Calculated properties

Within r²SCAN+U, MgFeO₂ in P2₁/c, monoclinic is found to have a bulk modulus K of 169 GPa.